Computed values

| formula | space group | system | method | atomic volume [Å^3/atom] |
|---|---|---|---|---|
| Sr2ZrSnO6 | #123 | - | SevenNet-l3i5 (machine-learned potential) | 14.4 |
| Ge2Ga2Te5 | #164 | -1% (0001) biaxial strain | DFT (LDA) | 25.6 |
| TiNb2MoC2 | #8 | - | DFT-PBEsol | 13.1 |
| Hf2VNbN4 | #187 | - | DFT-PBEsol | 10.4 |
| SnGeSi4N8 | Pm | +3% uniaxial strain along [001] | SevenNet-0 (machine-learned potential) | 12.0 |
| Al5BN6 | #156 | - | PET-OMAD-S (machine-learned potential) | 9.8 |
| YLuSi2O7 | #5 | -1.5% (001) biaxial strain | MACE-MPA-0+D3(BJ) (machine-learned potential) | 12.7 |
| Cs2SnGeBr6 | P4/mmm | - | PET-MAD-S 1.6 (machine-learned potential) | 36.9 |
| TiGeO4 | F-43m | at 6 GPa | rigid-ion Morse (force field) | 20.9 |
| CsCl-type cobalt monosilicide | - | - | RPBE | 11.0 |
| ordered In0.5Al0.5P | #115 | - | DFT-PBEsol | 22.8 |
| InGaSeTe | Amm2 | - | MACE-MPA-0 (machine-learned potential) | 29.5 |